C1 Ca2 Cl2 N2 [C2/m] was studied in DFT (PBEsol), where its formation energy from the elements equals -1.62 eV atom⁻¹.
Ca1 Se3 Zn2 [P3m1] was studied in optB86b-vdW, where its formation energy from the elements equals -0.97 eV atom⁻¹.